Simulation summary

PBEsol on HSE06 geometries predicts that a complex of a Be atom occupying a Ga lattice site and a Fe atom occupying a Ga lattice site in wurtzite GaN (space group P63mc, hexagonal) (charge 0, spin 3, about C1 symmetry, nucleus: Ga with 4 N at 1.94 to 1.96 Å, 3.22 Å from the atom with the most spin) (remark: a state with opposed spins is lower; not HSE06's ground state; not a gapped ground state in this method; the isotropic part lacks core polarization) has a Fermi contact term for ⁶⁹Ga of 9.27 MHz and an anisotropic part (A∥ − a_iso)/2 of the ⁶⁹Ga hyperfine interaction of 1.01 MHz.

r²SCAN+rVV10 predicts that cation–anion co-doped tetragonal Hf0.5Zr0.5O2 (P42/nmc) with Al on 6.25% of cation sites and F on 3.12% of anion sites (σ = 0, single SQS configuration, Hf15Zr15Al2O62F2) has a cell volume divided by the number of cation sites of 33.18 Å3.